{"compound": "trigonal CdLiNaO2", "space_group": "P3m1, trigonal", "method": "AFQMC", "cohesive energy [eV per atom]": 3.404}
{"compound": "orthorhombic ordered Sr0.5Ca0.5Cl2", "space_group": "Cmmm, orthorhombic", "method": "AFQMC", "cohesive energy [eV per atom]": 4.279}
{"compound": "orthorhombic boron sulfide", "space_group": "Cmc21, orthorhombic", "method": "AFQMC", "cohesive energy [eV per atom]": 4.695, "observed": "B2S3 (phase not stated): cohesive energy = 4.4 eV per atom (heats of formation)"}
{"compound": "tetragonal Al2TeSe4", "space_group": "I4/m, tetragonal", "method": "AFQMC", "cohesive energy [eV per atom]": 3.574}
{"compound": "tetragonal MgSrO2", "space_group": "P4/mmm, tetragonal", "method": "AFQMC", "cohesive energy [eV per atom]": 4.823}
{"compound": "tetragonal B4P2BiSb", "space_group": "P-4m2, tetragonal", "method": "AFQMC", "cohesive energy [eV per atom]": 4.389}
{"compound": "rhombohedral H3SBr", "space_group": "R3m, rhombohedral", "method": "AFQMC", "cohesive energy [eV per atom]": 2.548}
{"compound": "orthorhombic Be2C3", "space_group": "Pnnm, orthorhombic", "method": "AFQMC", "cohesive energy [eV per atom]": 5.625}
{"compound": "Ba2TeBr2", "space_group": "R-3m", "method": "AFQMC", "cohesive energy [eV per atom]": 4.085}
{"compound": "triclinic GaPOSeS2", "space_group": "P1, triclinic", "method": "AFQMC", "cohesive energy [eV per atom]": 3.833}
{"compound": "monoclinic AlB3SbAs3", "space_group": "Cm, monoclinic", "method": "AFQMC", "cohesive energy [eV per atom]": 4.103}
{"compound": "MgB2C2", "space_group": "Pnnm", "method": "AFQMC", "cohesive energy [eV per atom]": 5.916}
{"compound": "trigonal BaHOBr", "space_group": "P3m1, trigonal", "method": "AFQMC", "cohesive energy [eV per atom]": 4.315}
{"compound": "orthorhombic gallium monoxide", "space_group": "Immm, orthorhombic", "method": "AFQMC", "cohesive energy [eV per atom]": 4.581}
{"compound": "zinc-blende ZnS", "space_group": "F-43m", "method": "AFQMC", "cohesive energy [eV per atom]": 3.207, "observed": "cohesive energy = 609 kJ/mol (zinc blende)"}
{"compound": "orthorhombic BSeF", "space_group": "Amm2, orthorhombic", "method": "AFQMC", "cohesive energy [eV per atom]": 4.463}
{"compound": "BaZnBiH", "space_group": "P3m1", "method": "AFQMC", "cohesive energy [eV per atom]": 2.724}
{"compound": "trigonal BeSrPH", "space_group": "P3m1, trigonal", "method": "AFQMC", "cohesive energy [eV per atom]": 3.626}
{"compound": "SrH2S2", "space_group": "P-3m1", "method": "AFQMC", "cohesive energy [eV per atom]": 3.559}
{"compound": "orthorhombic ZnNa2KH5", "space_group": "Immm, orthorhombic", "method": "AFQMC", "cohesive energy [eV per atom]": 1.968}
{"compound": "chalcopyrite BeGeN2", "method": "AFQMC", "cohesive energy [eV per atom]": 5.094}
{"compound": "rhombohedral ordered Ga0.5Al0.5P0.5Sb0.5", "space_group": "R3m, rhombohedral", "method": "AFQMC", "cohesive energy [eV per atom]": 3.626}
{"compound": "tetragonal ordered Al2Sn0.5Si0.5Se", "space_group": "I-4, tetragonal", "method": "AFQMC", "cohesive energy [eV per atom]": 3.808}
{"compound": "tetragonal ordered CsCaAs0.5Sb0.5", "space_group": "P4mm, tetragonal", "method": "AFQMC", "cohesive energy [eV per atom]": 2.781}
{"compound": "trigonal GaAgPH", "space_group": "P3m1, trigonal", "method": "AFQMC", "cohesive energy [eV per atom]": 2.821}
{"compound": "monoclinic Sr2AsBr", "space_group": "C2/m, monoclinic", "method": "AFQMC", "cohesive energy [eV per atom]": 3.702}
{"compound": "monoclinic ordered LiAlS1.5Se0.5", "space_group": "C2, monoclinic", "method": "AFQMC", "cohesive energy [eV per atom]": 4.231}
{"compound": "AgGaSe2", "space_group": "C2", "method": "AFQMC", "cohesive energy [eV per atom]": 3.260, "observed": "AgGaSe2 (I-42d): cohesive energy = 3.651 eV per atom (mass spectrometry)"}
{"compound": "hexagonal PbCsCO3F", "space_group": "P-6m2, hexagonal", "method": "AFQMC", "cohesive energy [eV per atom]": 4.868}
{"compound": "monoclinic Ca4H6BrCl", "space_group": "C2/m, monoclinic", "method": "AFQMC", "cohesive energy [eV per atom]": 3.122}
{"compound": "tetragonal LiClF4", "space_group": "I-4, tetragonal", "method": "AFQMC", "cohesive energy [eV per atom]": 2.373}
{"compound": "trigonal ordered Ga0.5Al0.5Te0.5S0.5", "space_group": "P3m1, trigonal", "method": "AFQMC", "cohesive energy [eV per atom]": 3.652}